DFT results

We ran GGA-PBE on TaNb2TiCo8 (P3m1) (+1% uniaxial strain along [0001]) and found that its electronic density of states near the Fermi level (within about 0.4 eV) is 1.500 states/eV per atom, its electron spin polarization in an energy window around EF is -9.69 %, its maximum local spin moment is 0.777 μ_B, its strain energy per atom is 1.219 meV/atom and its σ (uniaxial, tension positive) is 2.949 GPa.
We ran GGA-PBEsol on zirconium tungsten nitride (Zr5WN6) (C2/m, no. 12) and found that its electronic density of states near the Fermi level (within about 0.4 eV) is 0.370 states/eV per atom.
When intermetallic IrAl5 (R-3c, no. 167) (-1.6% biaxial strain in the (0001) plane) is calculated with GGA-PBEsol, the electronic density of states near the Fermi level (within about 0.4 eV) is 0.382 states/eV per atom, the strain energy per atom is 6.627 meV/atom and the mean in-plane normal stress in the tension-positive convention is -4.641 GPa.
When titanium niobium aluminum carbide (Ti3Nb3Al2C4) (P3m1, no. 156) is calculated with GGA-PBEsol, the electronic density of states near the Fermi level (within about 0.4 eV) is 0.333 states/eV per atom.
We ran GGA-PBE on Zr3Ta5C8 (R-3m) and found that its electronic density of states near the Fermi level (within about 0.4 eV) is 0.280 states/eV per atom.
When Mo3NbS4Se4 (P3m1, no. 156) is calculated with PBE+D3(BJ) (remark: doubtful), the electronic density of states near the Fermi level (within about 0.4 eV) is 0.212 states/eV per atom.
We ran r2SCAN+D3(BJ) on Al3B5N8 (P3m1) and found that its electronic density of states near the Fermi level (within about 0.4 eV) is 0.155 states/eV per atom.
When CsKNO8I (I-4m2, no. 119) is calculated with DFT-LDA (remark: doubtful: the average over energy may be far from the value at the Fermi level itself, and can even change the other way), the electronic density of states near the Fermi level (within about 0.4 eV) is 0.632 states/eV per atom.
We ran LAK on Sb4Al2N3As3 (P3m1, no. 156) (on the lattice of In4Al2N3As3) and found that its electronic density of states near the Fermi level (within about 0.4 eV) is 0.333 states/eV per atom.
We ran GGA-PBEsol on hafnium tantalum carbide (HfTa5C6) (C2/m, no. 12) and found that its electronic density of states near the Fermi level (within about 0.4 eV) is 0.301 states/eV per atom.
We ran GGA-PBEsol on cobalt nickel silicide (Co3NiSi8) (I4/mmm, no. 139) (+2% biaxial strain in the (001) plane) and found that its electronic density of states near the Fermi level (within about 0.4 eV) is 0.282 states/eV per atom.
When CuNiSeTe (Pmm2, no. 25) (on the lattice of CuFeSeTe) is calculated with DFT-LDA, the electronic density of states near the Fermi level (within about 0.4 eV) is 0.975 states/eV per atom.
When AuNiSe2 (Amm2) is calculated with GGA-PBE, the electronic density of states near the Fermi level (within about 0.4 eV) is 0.837 states/eV per atom.
We ran GGA-PBEsol on intermetallic Ag2CuAl9 (P4/mmm, no. 123) and found that its electronic density of states near the Fermi level (within about 0.4 eV) is 0.364 states/eV per atom.
We ran GGA-PBE on OsFe3B8 (Amm2) (on the lattice of OsRu3B8) and found that its electronic density of states near the Fermi level (within about 0.4 eV) is 0.377 states/eV per atom.
We ran GGA-PBEsol on intermetallic Fe3Pt2 (P4/mmm, no. 123) (spins ferromagnetic) and found that its electronic density of states near the Fermi level (within about 0.4 eV) is 0.851 states/eV per atom, its electron spin polarization in an energy window around EF is -27.61 %, its Hill-averaged shear modulus GH is 93.07 GPa, its aggregate Young's modulus Y (VRH) is 244.1 GPa, its elastic modulus C11 is 366.4 GPa and its elastic modulus C12 is 95.33 GPa.
When tantalum niobium sulfide (TaNb3S8) (R3m, no. 160) is calculated with PBE+D3(BJ) (remark: doubtful), the electronic density of states near the Fermi level (within about 0.4 eV) is 0.648 states/eV per atom.
When NbWS3Te (Pm, no. 6) (+0.5% biaxial strain in the (001) plane) is calculated with PBE+D3(BJ) (remark: doubtful), the electronic density of states near the Fermi level (within about 0.4 eV) is 0.489 states/eV per atom.
We ran DFT-LDA on ZrHfMo4N6 (P-3m1) and found that its electronic density of states near the Fermi level (within about 0.4 eV) is 0.347 states/eV per atom.
When Y2CoGa8 (P4/mmm) (+2.4% biaxial strain in the (110) plane) is calculated with r2SCAN+SOC, the electronic density of states near the Fermi level (within about 0.4 eV) is 0.336 states/eV per atom, the strain energy per atom is 10.97 meV/atom and the mean in-plane normal stress in the tension-positive convention is 4.000 GPa.
We ran WC on lead germanide (PbGe5) (C2/m, no. 12) (+1.5% uniaxial strain along [100]) and found that its electronic density of states near the Fermi level (within about 0.4 eV) is 0.195 states/eV per atom and its σ (uniaxial, tension positive) is 1.146 GPa.
We ran GGA-PBE on zirconium titanium silicide (ZrTiSi4) (Pmmn, no. 59) (+2% biaxial strain in the (010) plane) and found that its electronic density of states near the Fermi level (within about 0.4 eV) is 0.290 states/eV per atom, its strain energy per atom is 9.085 meV/atom and its mean in-plane normal stress in the tension-positive convention is 4.530 GPa.
We ran GGA-PBEsol on iron telluride (FeTe) (Cmcm, no. 63) and found that its electronic density of states near the Fermi level (within about 0.4 eV) is 1.166 states/eV per atom and its maximum local spin moment is 0.667 μ_B. When FeTe (P4/nmm) is measured, the ordered moment is 2.3 μB (for Fe, approximate).
When niobium tungsten molybdenum sulfide (NbWMo2S8) (Pmm2, no. 25) (-1% biaxial strain in the (010) plane) is calculated with r²SCAN, the electronic density of states near the Fermi level (within about 0.4 eV) is 0.214 states/eV per atom.
When lutetium nickel phosphide (Lu2Ni12P7) (P-6, no. 174) (+4.5% biaxial strain in the (0001) plane, other dimensions held) is calculated with optB88-vdW, the electronic density of states near the Fermi level (within about 0.4 eV) is 0.598 states/eV per atom.
We ran r²SCAN on hafnium niobium oxide (HfNb3O8) (Immm, no. 71) (at 3 GPa) and found that its electronic density of states near the Fermi level (within about 0.4 eV) is 0.424 states/eV per atom.
When intermetallic KYAg10 (P6/mmm, no. 191) (+1.6% uniaxial strain along [1-100]) is calculated with GGA-PBEsol, the electronic density of states near the Fermi level (within about 0.4 eV) is 0.417 states/eV per atom, the strain energy per atom is 0.991 meV/atom and the σ (uniaxial, tension positive) is 1.023 GPa.
When NbSn3Te8 (P-6m2) is calculated with GGA-PBE, the electronic density of states near the Fermi level (within about 0.4 eV) is 0.619 states/eV per atom.
We ran LAK on intermetallic Be2NiAgAl2 (Pm, no. 6) (at 12 GPa) and found that its electronic density of states near the Fermi level (within about 0.4 eV) is 0.277 states/eV per atom.
When titanium molybdenum aluminum carbide (Ti3Mo3Al2C4) (P3m1, no. 156) (-2% biaxial strain in the (10-10) plane) is calculated with GGA-PBEsol, the electronic density of states near the Fermi level (within about 0.4 eV) is 0.422 states/eV per atom.
When hafnium titanium nitride (Hf2Ti5N7) (C2/m, no. 12) (C2/m order with 52% unlike pairs) is calculated with r2SCAN+rVV10, the electronic density of states near the Fermi level (within about 0.4 eV) is 0.412 states/eV per atom.
We ran GGA-PBEsol on CuNiSe2 (P3m1) (+2% biaxial strain in the (0001) plane) and found that its electronic density of states near the Fermi level (within about 0.4 eV) is 0.569 states/eV per atom, its strain energy per atom is 7.063 meV/atom and its mean in-plane normal stress in the tension-positive convention is 3.275 GPa.